rock-salt ZrB (Fm-3m): calculated and measured properties

### Lattice constant a
| source | value | notes |
|---|---|---|
| PBEsol | 4.862 Å | calculated |
| PBE | 4.905 Å | calculated |
| measured | 4.65 Å | face-centered cubic, X-ray diffraction |

### Resistivity at 300 K
| source | value | notes |
|---|---|---|
| PBEsol | 9.872 μΩ cm | calculated |
| r2SCAN | 11.05 μΩ cm | calculated |
| measured | 30 μΩ cm | fcc |

### Density
| source | value | notes |
|---|---|---|
| PBEsol | 5.889 g/cm³ | calculated |
| r2SCAN | 5.72 g/cm³ | calculated |
| r2SCAN+rVV10 | 5.74 g/cm³ | calculated |
| PBE | 5.742 g/cm³ | calculated |
| measured | 6.5 g/cm³ | NaCl type |
| measured | 6.7 g/cm³ | NaCl type, from X-rays |
| measured | 6.48 g/cm³ | X-ray density |